Calculated properties

Calculations on a T-phase (P42/nmc) ZrO$_2$ (100) film with 8 layers of metal ions and vacuum on both sides (planes indexed using lattice constants 3.6, 3.6, 5.2 Å, after adsorption of 5 H$_2$O on each face of the 37 Å² cell) with r2SCAN on r2SCAN+rVV10 geometries (remark: not checked against measurements; some molecules are loosely bound and turn easily; sensitive to the arrangement of H) yield a vacuum-level difference ΔE$_{vac}$ between the two sides (absolute value) of 0.01 eV.
Calculations on a free-standing (011) film of 8 cation layers cut from monoclinic (P21/c) Hf0.5Zr0.5O2 (Hf and Zr in alternate planes, with 3 H2O taken up on each face per 38 Å² cell) with LDA on r2SCAN+rVV10 geometries (remark: not checked against measurements; sensitive to the arrangement of H) yield a vacuum-level difference ΔE$_{vac}$ between the two sides (absolute value) of 0.05 eV.
With r2SCAN+rVV10, we obtain for a suspended 5-cation-layer-thick membrane cut parallel to the (110) plane of polar orthorhombic HfO$_2$ (Pmn2_1) (indexed in a 3.4 × 5.1 × 3.8 Å basis, double-sided replacement of oxygen with NH, 2 per side per 47 Å² cell) (remark: not checked against measurements; sensitive to the arrangement of H) a vacuum-level difference ΔE$_{vac}$ between the two sides (absolute value) of 0.01 eV and a Δ(E$_{vac}$ − E$_{VBM}$) relative to the bare film (bulk VBM, mean of the two faces) of -0.95 eV.